Simulation summary

- ScTm₃S₆ [R-3]: r2SCAN meta-GGA (remark: 4f moments left out) net magnetic moment μ 0.00 Bohr magnetons per atom
- Sr₂LiNaF₆ [P2₁/c]: r2SCAN meta-GGA net magnetic moment μ 0.00 Bohr magnetons per atom
- Ti₂ThN₄ [P2₁2₁2₁]: r2SCAN meta-GGA net magnetic moment μ 0.00 Bohr magnetons per atom
- CuLiRb₄O₄ [C2/m]: r2SCAN meta-GGA net magnetic moment μ 0.00 Bohr magnetons per atom
- CuZnBS3 [C2221]: HSE06 hybrid DFT net magnetic moment μ 0.00 Bohr magnetons per atom
- NiNb₄B₄ [Immm]: DFT (PBE) net magnetic moment μ 0.00 Bohr magnetons per atom
- NbLi₄S₂Cl₃ [P-6m2]: r2SCAN+rVV10 net magnetic moment μ 0.00 Bohr magnetons per atom
- CuFe3O6 [R3]: r2SCAN+U net magnetic moment μ 0.30 Bohr magnetons per atom
- CuLuSe₂ [P-42₁m]: r2SCAN meta-GGA net magnetic moment μ 0.00 Bohr magnetons per atom
- VMoB4 [P21/m]: r2SCAN meta-GGA net magnetic moment μ 0.00 Bohr magnetons per atom
- pyroxene MnNaGe₂O₆: DFT (PBEsol) net magnetic moment μ 0.00 Bohr magnetons per atom
- OsRb₂O₄ [P6₃/mcm]: r2SCAN meta-GGA net magnetic moment μ 0.29 Bohr magnetons per atom
- CrSi₂O₅ [Pmma]: r2SCAN+U net magnetic moment μ 0.00 Bohr magnetons per atom
- lithium manganese(III) oxide [Pnma]: r2SCAN+U net magnetic moment μ 0.00 Bohr magnetons per atom
- Th₃Y₂Ba₃O₁₂ [P-3m1]: r2SCAN meta-GGA net magnetic moment μ 0.00 Bohr magnetons per atom
- Bi₂AuBa₅ [I4/mcm]: DFT (PBE) net magnetic moment μ 0.00 Bohr magnetons per atom